First-principles data

gas-phase reaction VF4 → VF3 + F by PBE0-D3(BJ) => ΔH_diss(298 K) of the bond 440.9 kJ mol⁻¹, ΔrS(298 K, 1 bar) 139 J/(mol K)
amorphous SiO2 with 4.1 OH/nm², reaction O-H* + Ru(tmm)(CO)3 → O-Ru(CO)3(tmm·H)* (Ru(tmm)(CO)3 = tricarbonyl(trimethylenemethane)ruthenium) at a full inhibitor layer of butylphosphonic acid (bound by BuPO3H2 + OH* → PC4H10O3* + H2O; 3.4 per nm²), less one molecule per cell,, 1.45 nm² of surface per supercell by ωB97M-V//r2SCAN+rVV10 (remark: not checked against measurements; one patch of a glass that a learned potential made; the slab has a lower form) => energy of the transition state with respect to the separated reactants 0.99 eV, E_TS − E_IS, with the adsorbed state as initial state (IS) 1.80 eV, transition-state destabilization by the inhibitor (positive if raised), inhibited minus uninhibited surface at their respective best sites 0.86 eV, ΔE_r for forming the adsorbed products from the non-interacting reactants -0.14 eV
Ru(0001), with a quarter layer of O in hcp hollows (2×2), surface Ru atom (bonded to 9 Ru, and to Cl of the adsorbate; 1.2 Å below the adsorbate-free surface's top heavy atom; one of 2 alike) beside intact adsorbed ZrCl4, coverage 0.99 per nm² by r2SCAN ΔSCF on r2SCAN+rVV10 geometries (remark: its lab check passed, but had no case like this) => Ru 3d5/2 core-level binding energy (CLBE, Fermi-level reference, aligned to one measured peak) 279.68 eV, Ru 3d5/2 core-level shift with respect to the substrate line -0.31 eV, Ru 3d5/2 BE shift from the substrate line (initial-state part only) -0.27 eV, core-hole screening contribution to the Ru 3d5/2 BE shift relative to the substrate signal -0.04 eV
α-Al2O3, Ta incorporated on the Al sublattice (TaAl) by DD-RSH-CAM (remark: a further charge may be stable) => maximum stable charge state, q_max 2 e
Cu2O(100) surface bearing 5.6 bridging OH groups per nm², representing the native oxide of copper, reaction HfCp2Me2 → Hf(C5H5)2Me* + Me* (with one of the surface's OH pulled off it and onto the Hf in the product's settled form, so that the unit has no bond to the surface; HfCp2Me2 = bis(cyclopentadienyl)dimethylhafnium), 1.43 nm² of surface per supercell by r2SCAN+rVV10 => Bader charge on the reacting Cu atom in the transition state 0.64 e, Bader charge on the reacting O atom in the transition state -1.23 e, Bader charge on the reacting Hf atom in the transition state 2.23 e, Bader charge on the reacting C atom in the transition state -0.50 e
gas-phase dissociative ionization e⁻ + InMe(SiMe3) → In(SiMe3)⁺ + CH3 + 2 e⁻ by PBE0-D3(BJ)//ωB97X-D3(BJ) (remark: not checked against measurements) => reaction threshold energy from thermochemistry at 0 K 7.64 eV
gaseous SiCl(NMe2), name: chloro(dimethylamido)silicon by ωB97X-D3(BJ) => energy of zero-point vibrations 2.325 eV
wurtzite-type GaN with calcium substituted on 8.33% and hafnium on 8.33% of the cation sites, single-domain (0001) epitaxial film, 0% biaxial strain, alloy modeled by one Ga40Ca4Hf4N48 SQS by r2SCAN+rVV10 (remark: this method missed its lab check) => d33,eff of a clamped film along the film normal 3.76 pm/V
monoclinic ZnGaInO4 (space group #10), H-vacancy pair (H_i–V_Ga), Ga and Zn ordered in rows, charge -2, Cs symmetry, local vibrational mode: the 2nd highest of 3, a bend or wag of H across its bond to O by r²SCAN => harmonic wavenumber shift Δν for ¹⁸O-for-¹⁶O substitution at one oxygen atom 0.98 Å from the defect's hydrogen -2.1 cm^-1
individual Ir atom on a free-standing 1H-WSe2 membrane with a defect cut from its upper face by removing one W and three Se atoms bonded to it by RPBE on r2SCAN+rVV10 geometries (remark: not checked against measurements; leaving the opening costs more) => E_b(bottom→top) through the sheet, referenced to the landing site 0.06 eV
hydrogen-terminated silicon (110) with one Si-H bond per top-layer atom, etch step (*Si)(*SiH)2SiH + HF(g) + H2O(g) → (*Si)(*SiH)SiHF + *SiH2 + H2O(g) (HF breaking the Si-Si chain bond, with H2O as the proton's relay), simulation box with 1.25 nm² in-plane area by r2SCAN+rVV10 (remark: not checked against measurements) => ΔE_ads of the co-adsorbed reactant pair (negative if favorable) -0.71 eV, overall reaction energy (isolated reactants to isolated products) -0.22 eV, energy of the adsorbed products relative to the separated reactants -0.41 eV, E_des of the gaseous product 0.19 eV
zinc-blende AlP (space group F-43m), Sb on Al's site, charge +2 by r²SCAN => isotropic on-site force constant of Sb 13.5 eV/Å²